Sc₆RhTe₂ (space group P-62m) was studied in r²SCAN, where its density ρ equals 5.26 g/cm^3, its E_hull (compound itself excluded from the hull) equals 0 meV atom⁻¹, its cohesive energy equals 4.66 eV atom⁻¹ and its density of states at the Fermi level equals 0.91 per eV per atom.
Within r²SCAN, Nd₂Co₂In (space group P4/mbm) is found to have a density ρ of 7.75 g/cm^3, an E_hull (compound itself excluded from the hull) of 127 meV atom⁻¹ and a density of states at the Fermi level of 0.76 per eV per atom.
K2Cd3Te4 (space group Pnma) was studied in r²SCAN+rVV10, where its density ρ equals 4.93 g/cm^3, its E_hull (compound itself excluded from the hull) equals -4 meV atom⁻¹ and its cohesive energy equals 2.57 eV atom⁻¹. As measured, K2Cd3Te4 (orthorhombic) has a density of 4.93 g/cm³ (193 K, calculated from X-ray cell).
Na₂ZrS₃ (space group C2/m) was studied in r²SCAN, where its density ρ equals 3.07 g/cm^3, its E_hull (compound itself excluded from the hull) equals -65 meV atom⁻¹ and its cohesive energy equals 4.50 eV atom⁻¹.
La₄ThBi₅ (space group I4/m) was studied in r²SCAN+rVV10, where its density ρ equals 8.53 g/cm^3, its E_hull (compound itself excluded from the hull) equals 0 meV atom⁻¹, its cohesive energy equals 4.81 eV atom⁻¹ and its density of states at the Fermi level equals 0.28 per eV per atom.
Within r²SCAN, AgPN₂ (space group I-42d) is found to have a density ρ of 6.28 g/cm^3, an E_hull (compound itself excluded from the hull) of 114 meV atom⁻¹ and a cohesive energy of 4.13 eV atom⁻¹.
Within r²SCAN+rVV10, SrGa₂P₂ (space group R-3m) is found to have a density ρ of 4.34 g/cm^3, an E_hull (compound itself excluded from the hull) of 13 meV atom⁻¹ and a cohesive energy of 3.81 eV atom⁻¹.
Ca₂Pd₆P₃ (space group P-62m) was studied in r²SCAN, where its density ρ equals 7.12 g/cm^3, its E_hull (compound itself excluded from the hull) equals 14 meV atom⁻¹, its cohesive energy equals 4.40 eV atom⁻¹ and its density of states at the Fermi level equals 0.24 per eV per atom.
Within r²SCAN, Ta4Mo (space group I4/mmm) is found to have a density ρ of 15.58 g/cm^3, an E_hull (compound itself excluded from the hull) of 20 meV atom⁻¹, a cohesive energy of 7.57 eV atom⁻¹ and a density of states at the Fermi level of 1.08 per eV per atom.
Within r²SCAN+rVV10, ZrZn2Ge2 (space group P-3m1) is found to have a density ρ of 6.70 g/cm^3, an E_hull (compound itself excluded from the hull) of 88 meV atom⁻¹, a cohesive energy of 3.80 eV atom⁻¹ and a density of states at the Fermi level of 0.17 per eV per atom.
Within r²SCAN, CaAg2Au4 (space group I4/mmm) is found to have a density ρ of 12.65 g/cm^3, an E_hull (compound itself excluded from the hull) of 6 meV atom⁻¹, a cohesive energy of 3.45 eV atom⁻¹ and a density of states at the Fermi level of 0.33 per eV per atom.
SrCa₃Hf₄O₁₂ (space group Pm) was studied in r²SCAN, where its density ρ equals 7.14 g/cm^3, its E_hull (compound itself excluded from the hull) equals 8 meV atom⁻¹ and its cohesive energy equals 7.02 eV atom⁻¹.
Within GGA-PBEsol, SrLa3Te4 (space group Cmmm) is found to have a density ρ of 6.35 g/cm^3, an E_hull (compound itself excluded from the hull) of 24 meV atom⁻¹ and a density of states at the Fermi level of 0.57 per eV per atom.
Within r²SCAN, Li3VO4 (space group Pmn21) is found to have a density ρ of 2.69 g/cm^3, an E_hull (compound itself excluded from the hull) of -154 meV atom⁻¹ and a cohesive energy of 5.15 eV atom⁻¹.
Within r²SCAN, LaFe₂Al₈ (space group Pbam) is found to have a density ρ of 4.24 g/cm^3, an E_hull (compound itself excluded from the hull) of -27 meV atom⁻¹, a cohesive energy of 4.17 eV atom⁻¹ and a density of states at the Fermi level of 0.25 per eV per atom.
KBaGdWO₆ (space group F-43m) was studied in r²SCAN, where its density ρ equals 6.87 g/cm^3, its E_hull (compound itself excluded from the hull) equals 1 meV atom⁻¹ and its cohesive energy equals 6.14 eV atom⁻¹.